Within collision theory for hard spheres 5 Å across, the gas-phase ligand exchange SnCl2 + Al(N(CH3)2)3 → Sn(N(CH3)2)Cl + Al(N(CH3)2)2Cl (remark: not checked against measurements; no saddle was found, and the real rate may be far lower; the pair may be trapped as a complex) is found to have an upper limit to log₁₀ k at 100 °C (high-pressure limit, k in cm³ molecule⁻¹ s⁻¹) of -9.6, an upper limit to log₁₀ k at 200 °C (high-pressure limit, k in cm³ molecule⁻¹ s⁻¹) of -9.6, an upper limit to log₁₀ k at 300 °C (high-pressure limit, k in cm³ molecule⁻¹ s⁻¹) of -9.5 and an upper limit to log₁₀ k at 400 °C (high-pressure limit, k in cm³ molecule⁻¹ s⁻¹) of -9.5. Within collision-limit rate theory on PBE0-D3(BJ)//ωB97X-D3(BJ), the homogeneous gas reaction in which HfHF3 and AlH3 swap ligands to yield HfH2F2 and AlH2F (remark: not checked against measurements; no saddle was found, and the real rate may be far lower; the pair may be trapped as a complex) is found to have an upper limit to log₁₀ k at 100 °C (high-pressure limit, k in cm³ molecule⁻¹ s⁻¹) of -15.0, an upper limit to log₁₀ k at 200 °C (high-pressure limit, k in cm³ molecule⁻¹ s⁻¹) of -13.6, an upper limit to log₁₀ k at 300 °C (high-pressure limit, k in cm³ molecule⁻¹ s⁻¹) of -12.7 and an upper limit to log₁₀ k at 400 °C (high-pressure limit, k in cm³ molecule⁻¹ s⁻¹) of -12.1. Within collision-limit rate theory on PW6B95-D3(BJ)//ωB97X-D3(BJ), the homogeneous gas reaction in which Hf(CH3O)4 and Zn(C2H5)2 swap ligands to yield Hf(C2H5)(CH3O)3 and Zn(C2H5)(CH3O) (remark: not checked against measurements; no saddle was found, and the real rate may be far lower) is found to have an upper limit to log₁₀ k at 100 °C (high-pressure limit, k in cm³ molecule⁻¹ s⁻¹) of -23.3, an upper limit to log₁₀ k at 200 °C (high-pressure limit, k in cm³ molecule⁻¹ s⁻¹) of -20.0, an upper limit to log₁₀ k at 300 °C (high-pressure limit, k in cm³ molecule⁻¹ s⁻¹) of -17.9 and an upper limit to log₁₀ k at 400 °C (high-pressure limit, k in cm³ molecule⁻¹ s⁻¹) of -16.3. Ti(CH3CH(CH3)O)4 + Al(CH3)3 → Ti(CH3CH(CH3)O)3(CH3) + Al(CH3CH(CH3)O)(CH3)2 (gas phase) was studied in collision-limit rate theory on r2SCAN-D4//ωB97X-D3(BJ) (remark: not checked against measurements; no saddle was found, and the real rate may be far lower; the pair may be trapped as a complex), where its upper limit to log₁₀ k at 100 °C (high-pressure limit, k in cm³ molecule⁻¹ s⁻¹) equals -10.5, its upper limit to log₁₀ k at 200 °C (high-pressure limit, k in cm³ molecule⁻¹ s⁻¹) equals -10.1, its upper limit to log₁₀ k at 300 °C (high-pressure limit, k in cm³ molecule⁻¹ s⁻¹) equals -9.8 and its upper limit to log₁₀ k at 400 °C (high-pressure limit, k in cm³ molecule⁻¹ s⁻¹) equals -9.7.